First-principles data

We ran GLLB-SC on ZrSn3S8 (space group R-3m) and found that its directionally averaged hole effective mass (harmonic mean) is 0.935 mₑ.
We ran EAM (force field) on Fe2Co3Pd3 (space group P-4m2) (remark: without LO-TO splitting) and found that its top zone-centre optical mode is 259 cm-1.
We ran DFT-PBE on MgCd2Zn2O5 (space group R3m) and found that its a-axis lattice constant is 3.380 Å, its c-axis length is 42.40 Å, its mass density is 5.461 g/cm^3 and its nearest-neighbor distance averaged over all atoms is 2.044 Å.
When LiGaNb2O6 (space group Pmm2) (at 8 GPa) is calculated with WC, the calculated energy band gap is 0.00 eV.